Simulation summary

Calculations on an O atom (bonded to 1 In, 1 Ga and 1 Zn; 2.78 Å from the defect) at interstitial H (charge -1; as H on metal; nearest metals In at 1.8 Å, Ga at 2.8 Å, In at 3.1 Å, In at 3.1 Å and Zn at 3.2 Å) in amorphous InGaZnO4 of low density (4.75 g/cm³) with HSE06 on r2SCAN geometries (remark: such values missed their lab check; a learned potential made the glass; usually not the lowest form at this charge) yield a ¹⁷O quadrupolar coupling constant C_Q of 5.36 MHz.